DFT results

We ran r2SCAN on HfMoCo<sub>5</sub>Zn<sub>2</sub>Sn in C2/m and found that its E<sub>form</sub> is -0.08 eV/atom.
When La<sub>3</sub>Hf<sub>4</sub>N<sub>3</sub> in P-3 is calculated with r2SCAN, the E<sub>form</sub> is -1.02 eV/atom.
When MnFe<sub>3</sub>Al<sub>8</sub> in P4<sub>2</sub>/mnm (ISPIN = 1) is calculated with r2SCAN, the E<sub>form</sub> is -0.20 eV/atom.
We ran r2SCAN on RbAgSnBi<sub>2</sub> in Pnma and found that its E<sub>form</sub> is -0.16 eV/atom.
We ran HSE06 on Ga5As3P2 in C2 and found that its E<sub>form</sub> is -0.47 eV/atom.
When K<sub>3</sub>Ni<sub>3</sub>GeTa<sub>3</sub>O<sub>17</sub> in P3m1 is calculated with r2SCAN, the E<sub>form</sub> is -2.09 eV/atom.
We ran r2SCAN+rVV10 on Au<sub>2</sub>IrWSe<sub>6</sub> in P6<sub>3</sub>/mcm and found that its E<sub>form</sub> is -0.02 eV/atom.
We ran r2SCAN on ZrNb2C2 in Immm and found that its E<sub>form</sub> is -0.74 eV/atom.
When Ba2WPN5 in Pm is calculated with r2SCAN, the E<sub>form</sub> is -0.98 eV/atom.
When Al<sub>6</sub>B in P-3m1 is calculated with r2SCAN, the E<sub>form</sub> is 0.01 eV/atom.
When Sc3MgPtP5 in P21/m is calculated with r2SCAN+rVV10, the E<sub>form</sub> is -1.24 eV/atom.
When Sr4Bi6O19 in I23 is calculated with r2SCAN+rVV10, the E<sub>form</sub> is -1.65 eV/atom.